Calculated properties

With DFT-r2SCAN, we obtain for orthorhombic CoFe<sub>2</sub>Ti<sub>3</sub>As<sub>3</sub> (Amm2) an E<sub>form</sub> of -0.69 eV atom⁻¹.

Calculations on monoclinic elemental selenium (C2/c) with r2SCAN+D3 yield an E<sub>form</sub> of 0.17 eV atom⁻¹. Measurements on Se (amorphous, vitreous) find a formation enthalpy of 5 kJ/mol (298 K, relative to gray Se).

Calculations on Li3MnF5 (Cc) with DFT-PBE yield an E<sub>form</sub> of -2.69 eV atom⁻¹.

Calculations on RbSc(SeO3)2 (P63mc) with DFT-r2SCAN yield an E<sub>form</sub> of -1.89 eV atom⁻¹.

With rev-vdW-DF2, we obtain for Tl2HgO2 (Pbam) an E<sub>form</sub> of -0.41 eV atom⁻¹.

With r2SCAN+U, we obtain for triclinic Fe<sub>3</sub>CoLi<sub>2</sub>O<sub>6</sub> (P1) an E<sub>form</sub> of -1.73 eV atom⁻¹.

Calculations on YOsIr (Imma) with DFT-r2SCAN yield an E<sub>form</sub> of -0.59 eV atom⁻¹.

With r2SCAN0, we obtain for rhombohedral LaCs<sub>3</sub>Cl<sub>6</sub> (R3) an E<sub>form</sub> of -2.54 eV atom⁻¹.

Calculations on hexagonal cesium trichlorotitanate(III) (P6<sub>3</sub>/mmc) with DFT-r2SCAN yield an E<sub>form</sub> of -2.08 eV atom⁻¹. Measurements on it find a formation enthalpy of -245.7 kcal/mol.

Calculations on rhombohedral W<sub>3</sub>TiCs<sub>2</sub>O<sub>12</sub> (R-3m) with DFT-r2SCAN yield an E<sub>form</sub> of -2.56 eV atom⁻¹.

With r2SCAN+rVV10, we obtain for triclinic thallium antimony ditelluride (P-1) an E<sub>form</sub> of -0.21 eV atom⁻¹.

Calculations on CrMoO4 (P1) with r2SCAN+U yield an E<sub>form</sub> of -2.13 eV atom⁻¹.

Calculations on cubic Mg<sub>3</sub>SbN (Pm-3m) with r2SCAN+rVV10 yield an E<sub>form</sub> of -0.78 eV atom⁻¹.

Calculations on rhombohedral Al<sub>8</sub>Zn<sub>6</sub>Co<sub>3</sub>Ca<sub>2</sub> (R-3m) with DFT-r2SCAN yield an E<sub>form</sub> of -0.30 eV atom⁻¹.

With DFT-r2SCAN, we obtain for hexagonal NiCeP (P6<sub>3</sub>/mmc) an E<sub>form</sub> of -1.28 eV atom⁻¹.

Calculations on monoclinic CrSrTeO<sub>6</sub> (C2/c) with r2SCAN+U+rVV10 yield an E<sub>form</sub> of -2.08 eV atom⁻¹.